Calculated properties

compound & case & theory & result \\
\hline
antipolar orthorhombic (Pbca) Hf$_{0.5}$Zr$_{0.5}$O$_{2}$ co-doped with 3.12 cat.% Mg and 6.25 cat.% Ta & stress-free, one quasi-random Zr15Hf14Ta2MgO64 cell & r²SCAN+rVV10 & effective coordination number (ECN) of Ta 6.7; average bond distance of Ta to its bonded neighbors 2.049 Å; effective coordination number (ECN) of Hf 6.8; average bond distance of Hf to its bonded neighbors 2.133 Å; effective coordination number (ECN) of Zr 6.8; average bond distance of Zr to its bonded neighbors 2.145 Å \\
monoclinic (P21/c) HfO2 with Sr on 3.12% of the cation sites and Ta on 6.25% of the cation sites & stress-free, one quasi-random Hf29Ta2SrO64 cell & r²SCAN+rVV10 & effective coordination number (ECN) of Ta 6.7; average bond distance of Ta to its bonded neighbors 2.046 Å; effective coordination number (ECN) of Hf 6.7; average bond distance of Hf to its bonded neighbors 2.126 Å; effective coordination number (ECN) of Sr 6.8; average bond distance of Sr to its bonded neighbors 2.364 Å \\